Computed values

According to r²SCAN on r²SCAN+rVV10 geometries, a vacuum-separated Hf0.5Zr0.5O2 (111) slab containing 3 cation layers and constructed from the monoclinic structure (space group P21/c) (ordering: alternating Hf/Zr planes, in-plane lattice: relaxed, areas: as cut, adsorbates: none) (remark: not checked against measurements) has a γ_surf (mean of both faces) of 1.30 J/m², an energy above the bulk monoclinic (P21/c) polymorph of 665.1 meV per cation and a magnitude of the vacuum-level offset between the two faces of 0.00 eV.
According to PBEsol on r²SCAN+rVV10 geometries, a substrate-free HfO2 film 7 cation layers thick, cut parallel to the (011) plane of the antipolar Pbca crystal (bare slab, Miller indices for a 10.0 × 5.2 × 5.0 Å cell) (remark: not checked against measurements) has a γ_surf (mean of both faces) of 1.79 J/m², an energy above the bulk monoclinic (P21/c) polymorph of 620.7 meV per cation, an energy of the parent bulk crystal relative to the bulk monoclinic (P21/c) phase of 42.3 meV per cation and a magnitude of the vacuum-level offset between the two faces of 0.00 eV.
At the one-shot HSE06 on r²SCAN+rVV10 orbitals and geometries level, a free-standing (010) slab of nonpolar orthorhombic (Pbcn) ZrO2 with 4 cation layers (bare slab, Miller indices for a 5.0 × 5.6 × 5.2 Å cell) (remark: not checked against measurements; the Pbcn crystal isn't quite a minimum; it may have no barrier to the lower form; only metastable) shows a γ_surf (mean of both faces) of 2.43 J/m² and an energy above the bulk monoclinic (P21/c) polymorph of 1096.5 meV per cation.